Calculated properties

DFT-PBE gives trigonal GaBaLiF₆ (P312, No. 149) a relative energy E_rel (reference: P3̄1c ordering) of 0.020 meV/atom.